Computed values

formula  symmetry  case  theory  calculated energy band gap [eV]
CsKPt2O4  Amm2  -  HSE06  0.00
Ga₄Ag₂Sc₃(001) slab  C2/m  21.8 Å thick film  HSE06  0.00
Pt₈Mn  I4/mmm  -  GGA-PBEsol  0.00
Pd₁₂NbZrSb₂  I4/mmm  -  r²SCAN  0.00
SnKF₃(101̄1) slab  R3̄  5.3 Å thick film  HSE06  4.93
ZnNi₂Mo  -  (110)-cut slab, ca. 7 Å thick, outermost molybdenum exchanged for tungsten  HSE06  0.00
RuLaBa₂S₃O₃  Fmm2  -  PBEsol+DMFT  0.47
VWO₄  P4̄2₁m  -  PBEsol+DMFT  0.00